Simulation summary

MS-PBEl gives LaMg4Y (space group F-43m) (-4.5% biaxial strain in (110), no Poisson relaxation) a N(E) within ~0.2 eV of E_F of 0.919 states/eV per atom, an E_strained − E_unstrained of 35.00 meV/atom and a mean in-plane stress σ_∥ (positive = tensile) of -4.932 GPa.
HSE06 predicts that CaGePd3 (space group P4mm) has a ΔH_f of -0.81 eV atom⁻¹.
HISS predicts that ordered Mn3In0.5Ga0.5C (space group Fm-3m) (uniaxial strain ∥ [001]: -2%) has a cell volume per atom of 14.8 Å3/atom.
r2SCAN predicts that ScZnZr (space group P4/nmm) has an electrical resistivity at 300 K of 68.0 μΩ-cm.
r2SCAN gives CrPdPt2 (space group P4/mmm) an a-axis lattice constant of 3.893 Å, a c lattice constant of 3.887 Å, a density of 15.46 g/cc and a mean NN distance of 2.751 Å.
PBEsol gives ordered YNi2GeSb0.5As0.5 (space group Amm2) a K_0 of 125 GPa.
PET-OMat-S (machine-learned potential) gives Co2NiAl2 (space group R3m) a ΔH_f of -0.36 eV atom⁻¹.
SevenNet-l3i5 (machine-learned potential) predicts that BeCdTe3Zn (space group Cc) has a ΔH_f of -0.43 eV atom⁻¹.
PET-OMAD-S (machine-learned potential) gives AsBa2I (space group R-3m) a cell volume per atom of 40.4 Å3/atom.
r2SCAN gives CdB2ZrS3O3 (space group P1) a static dielectric constant of 11.3.
HSE06 gives CuOPdSb (space group P4/nmm) a ΔH_f of -0.24 eV atom⁻¹.
HSE06 predicts that InGa4Sb5 (space group R3m) has a calculated E_g^dir of 0.402 eV.
LDA gives LaAlSn2 (space group P-3m1) (on the lattice of LaAlGe2) a N(E) within ~0.2 eV of E_F of 0.422 states/eV per atom.
MS2 predicts that CsRbTe (space group F-43m) has a ΔH_f of -1.08 eV atom⁻¹.
HSE12 predicts that Pd2Zr (space group Fddd) has a N(E) within ~0.2 eV of E_F of 0.161 states/eV per atom.
PET-OMAD-S (machine-learned potential) gives copper germanium sulphide (space group Imm2) a cell volume per atom of 17.9 Å3/atom.
SevenNet-l3i5 (machine-learned potential) predicts that InO4Rh (space group P21/c) has a K_0 of 108 GPa.
PBEsol gives BaNi3Cu2 (space group P6/mmm) an elastic constant C33 of 214.4 GPa, an elastic constant C44 of 56.62 GPa, a direction-averaged Drude plasma frequency of 2.715 eV, a Drude plasma frequency for light polarized in the basal plane of 2.612 eV, an unscreened plasma frequency along c of 2.911 eV and an orientation-averaged ρλ product of 19.13 10⁻¹⁶ Ω m².
r2SCAN predicts that Cu4SiGeSe6 (space group Cm) has a cell volume per atom of 21.2 Å3/atom.
r2SCAN predicts that Ru3V2Zn (space group P4/mmm) has a phonon contribution to the basal-plane electrical resistivity at 300 K of 25.75 μΩ-cm, a phonon contribution to the c-axis resistivity at 300 K of 145.8 μΩ-cm, a dimensionless electron–phonon coupling λ_el-ph of 0.490 and a 300 K electron mean free path of 12.60 nm.
optB86b-vdW predicts that HfPS (space group P4/nmm) has a cell volume per atom of 16.5 Å3/atom.
r²SCAN+rVV10 predicts that Cr4VZr (space group F-43m) has a ΔH_f of 0.22 eV atom⁻¹.
PBEsol gives AgBHg2S4 (space group I-4) a ΔH_f of -0.24 eV atom⁻¹.
HSE06 gives Na2Rh (space group Fm-3m) (at 3 GPa) (remark: doubtful: a missing or small moment may come from starting with too little spin, or none) a magnetic moment of 0.00 μB per atom.